Computed values

G0W0@r²SCAN + r²SCAN relaxation energies run on ordered Hf0.5Zr0.5O2 [P21, monoclinic], Rh on the Zr site (Rh_Zr), an ordered alloy (remark: less sure for a partly filled d or f shell; an unsure finite-size correction; the host's gap may be too narrow; not converged with the cell's size; not checked against measurements) finished: transition level above valence band (-3/-5) = 5.00 eV